DFT-r2SCAN gives the vacancy–B complex (V_Al–B_Al) in wurtzite AlN (minimum-energy configuration at every charge state) (remark: not checked against measurements) a relaxation volume at charge -1, Fermi level at the top of the valence band of -6.5 Å3, a relaxation volume of the defect with charge -1, electron chemical potential at the CBM of -13.3 Å3, a strain derivative of the defect formation energy, dE_f/dε, for biaxial tension in the (001) plane, q = -1, E_F at the VBM of -31 meV/%, a dE_f/dε for uniaxial stress ∥ [100] (ε > 0 in tension, q = -1, E_F = E_VBM, min. over orientations) of -39 meV/% and a formation energy change per unit tensile strain under [100] uniaxial stress, highest value over orientations, q = -1, E_F at the valence band maximum of 14 meV/%.

DFT-r2SCAN gives Ca on Si's site paired with one Si vacancy in CaSi [Cmcm] (remark: not checked against measurements; a lower path may exist; uses lower magnetic states in which it wasn't relaxed) a migration volume ΔV_m along [010] of 34.7 Å3, an attempt frequency for hops along the b axis (Vineyard theory) of 6.6 THz and a magnitude of the imaginary frequency at the saddle point along b of 2.6 THz.